First-principles data

We ran rev-vdW-DF2 on CCN/Al3Ta(110) (Al-terminated) and found that its net atoms-in-molecules (AIM) charge of the adsorbate is -2.26 e, its adsorbate-induced work function change, one adsorbate per 1.4 nm² is 0.38 eV and its highest harmonic vibrational frequency of the adsorbate is 1871 1/cm.
We ran r2SCAN+rVV10 on 1,3-dimethylimidazol-2-ylidene adsorbed on W(110), with half a layer of O in threefold hollows (2×1) (undissociated, 0.88 molecules/nm²) and found that its net QTAIM charge of the adsorbate is 0.13 e and its ΔΦ is -1.73 eV.